PBEsol predicts that a Ge$_{In}$ center in cubic Y$_6$In$_2$N (No. 225) (1 in every 8 substituted) has a N(E) within ~0.4 eV of E$_F$ of 0.724 states/eV per atom.
r2SCAN predicts that a Pt$_{Pd}$ center in cubic PdAl$_2$ (No. 225) (dopant: Pt, 25%) has a length of lattice vector a of 5.900 Å, an average of the 8 shortest interatomic distances from the doping site of 2.551 Å and a relative variation of the volume per atom of -0.120 %.
PET-MAD-S 1.6 (machine-learned potential) gives CsTaSBr4 (C2) an atomic volume of 32.9 Å³/atom.
HISS predicts that trigonal Na$_2$ThAs$_2$(10-11) surface (No. 164) (d$_{slab}$ = 13.7 Å) has a theoretical E$_{gap}$ of 0.66 eV.